{"compound": "bare θ-TaN(0001), ending in Ta", "system": "C atom (in C4H12NSi; bonded to 3 H and Si) of reacted SiMe3(NMe2) (split into C4H12NSi (on Ta), CH2 (on Ta) and H (on Ta)), coverage 1.12 per nm²", "method": "r2SCAN ΔSCF on r2SCAN+rVV10 geometries", "remark": "not checked against measurements; the surface is metastable, as it has a lower form; other products may be lower", "core-level C 1s binding-energy shift (relative to C bonded to 3 H and Si in gaseous SiMe3(NMe2), after adding the adsorbate-free surface's work function) [eV]": -0.50, "initial-state C 1s CLS (ref.: C bonded to 3 H and Si in gas-phase DMATMS, work function Φ of the adsorbate-free surface added) [eV]": 1.81, "final-state contribution to the C 1s core-level shift relative to C bonded to 3 H and Si in gas-phase SiMe3(NMe2) (work function of the adsorbate-free surface added) [eV]": -2.31}
{"compound": "bare, unpassivated NiSi(010) (space group No. 62, Pnma setting, b shortest)", "system": "C atom (bonded to 3 H and C) of intact adsorbed BuSH, coverage 0.89 per nm²", "method": "r2SCAN ΔSCF on r2SCAN+rVV10 geometries", "remark": "not checked against measurements; the thin slab distorts; the surface is metastable, as it has a lower form; at best metastable, as a reacted form is lower; the hole is probably overscreened in this small cell", "core-level C 1s binding-energy shift (relative to C bonded to 3 H and C in gaseous BuSH, after adding the adsorbate-free surface's work function) [eV]": -1.17, "final-state (screening) part of the C 1s shift (relative to C bonded to 3 H and C in gaseous BuSH, after adding the adsorbate-free surface's work function) [eV]": -1.83}
{"compound": "O(2×2)/Ru(0001) surface with hcp-site O at 1/4 ML coverage", "system": "C atom (bonded to H, 2 C and Ru; one of 5 alike) of intact adsorbed (benzene)(1,3-cyclohexadiene)ruthenium, coverage 0.99 per nm²", "method": "PBEsol ΔSCF on r2SCAN+rVV10 geometries", "remark": "not checked against measurements; partly dissociated, with a bond stretched by over 18%; at best metastable, as a reacted form is lower", "core-level C 1s binding-energy shift (relative to C bonded to H, 2 C and Ru in gaseous Ru(C6H6)(chd), a weighted mean over 10 such atoms, after adding the adsorbate-free surface's work function) [eV]": -0.09}
{"compound": "uncovered (100) face of Si0.5Ge0.5, reconstructed into asymmetric dimers with primitive (2×2) periodicity", "system": "C atom (bonded to 3 H and N; one of 8 alike) of intact adsorbed Hf(NMe2)4, coverage 0.82 per nm²", "method": "HSE06 ΔSCF on r2SCAN+rVV10 geometries", "remark": "not checked against measurements; one random arrangement of the alloy; a bond of the surface opens", "C 1s binding-energy shift relative to gas-phase Hf(NMe2)4 (C bonded to 3 H and N), averaged over 8 atoms of this kind [eV]": -0.09}
{"compound": "α-cristobalite SiO2(101) with 4.9 Q³ silanols/nm²", "system": "C atom (in a molecule with no bond to the surface; bonded to 2 H and 2 C) of intact adsorbed Si(nPr)(OMe)3, coverage 0.61 per nm²", "method": "r2SCAN ΔSCF on r2SCAN+rVV10 geometries", "remark": "not checked against measurements", "core-level C 1s binding-energy shift (relative to C bonded to 2 H and 2 C in gaseous Si(nPr)(OMe)3) [eV]": 0.63, "initial-state part of the C 1s shift (relative to C bonded to 2 H and 2 C in gaseous Si(nPr)(OMe)3) [eV]": 1.10, "final-state (screening) part of the C 1s shift (relative to C bonded to 2 H and 2 C in gaseous Si(nPr)(OMe)3) [eV]": -0.47}
{"compound": "diamond (carbon)", "system": "Be_C–N_C, charge -1, atom: C with 3 C at 1.51 Å and 1 Be at 1.64 Å, 1.6 Å from the defect", "method": "PBEsol ΔSCF on r2SCAN geometries", "remark": "such values missed their lab check; one k-point can split like atoms by about 0.3 eV", "ΔE_B(C 1s) relative to the perfect crystal [eV]": -3.25}
{"compound": "bare Rh(111)", "system": "C atom (in CH3; bonded to 3 H, and to 2 Rh of the surface; one of 2 alike) of reacted SiMe3(NHSiMe3) (split into C4H13NSi2 (on Rh) and 2 × CH3 (on Rh)), coverage 1.01 per nm²", "method": "r2SCAN ΔSCF on r2SCAN+rVV10 geometries", "remark": "not checked against measurements; other products may be lower", "core-level C 1s binding-energy shift (relative to C bonded to 3 H and Si in gaseous SiMe3(NHSiMe3), after adding the adsorbate-free surface's work function) [eV]": -0.48}
{"compound": "bare monoclinic ZrO2(-111)", "system": "C atom (in C4H9S; bonded to 2 H and 2 C; 2.7 Å above the adsorbate-free surface's top heavy atom) of reacted BuSH (split into C4H9S (on Zr) and H (on O)), coverage 0.75 per nm²", "method": "PBEsol ΔSCF on r2SCAN+rVV10 geometries", "remark": "not checked against measurements; other products may be lower", "core-level C 1s binding-energy shift (relative to C bonded to 2 H and 2 C in gaseous BuSH, 1.52 and 1.53 Å from its heavy neighbours) [eV]": -1.02}
{"compound": "amorphous Al2O3 with 7.2 F per nm²", "system": "C atom (in CF; bonded to F, and to O and Al of the surface) of reacted CF2 (split into CF (on Al and O) and F (on Al)), coverage 0.90 per nm²", "method": "PBEsol ΔSCF on r2SCAN+rVV10 geometries", "remark": "not checked against measurements; one small patch, and a learned potential made the glass; the surface is metastable, as it has a lower form; other products may be lower; less sure, as electrons probably drifted into a level that the hole pulls down", "XPS chemical shift of C 1s vs. C bonded to 2 F in CF2(g) [eV]": -2.53}
{"compound": "amorphous HfO2 with 6.7 OH groups/nm²", "system": "C atom (bonded to 3 H and C; one of 4 alike) of intact adsorbed SiH3(NiPr2), coverage 0.84 per nm²", "method": "HSE06 ΔSCF on r2SCAN+rVV10 geometries", "remark": "not checked against measurements; one small patch, and a learned potential made the glass", "C 1s binding energy minus that of C bonded to 3 H and C in gaseous SiH3(NiPr2) [eV]": -0.46}
{"compound": "hydroxyl-covered anatase TiO2(001) with a terminal OH density of 4.7 × 10¹⁴ cm⁻²", "system": "C atom (in C7H20NSi, which has no bond to the surface; bonded to 3 H and Si; C-Si 1.85 Å; one of 2 alike) of reacted SiMe3(NEt2) (turned into C7H20NSi (with H from the slab, with no bond to the surface)), coverage 0.78 per nm²", "method": "HSE06 ΔSCF on r2SCAN+rVV10 geometries", "remark": "not checked against measurements; the real surface's full reconstruction is left out; other products may be lower", "core-level C 1s binding-energy shift (relative to C bonded to 3 H and Si in gaseous SiMe3(NEt2)) [eV]": 0.68}
{"compound": "clean wurtzite ZnO(10-10)", "system": "C atom (in C5H7O2; bonded to 3 H and C; one of 2 alike) of reacted acetylacetone (enol) (split into C5H7O2 (on Zn) and H (on O)), coverage 0.75 per nm²", "method": "r2SCAN ΔSCF on r2SCAN+rVV10 geometries", "remark": "not checked against measurements; other products may be lower", "core-level C 1s binding-energy shift relative to C bonded to 3 H and C in gaseous Hacac, a mean over 2 such atoms [eV]": -0.78, "initial-state part of the C 1s shift (relative to C bonded to 3 H and C in gaseous Hacac, a mean over 2 such atoms) [eV]": 0.41, "final-state (screening) part of the C 1s shift (relative to C bonded to 3 H and C in gaseous Hacac, a mean over 2 such atoms) [eV]": -1.19}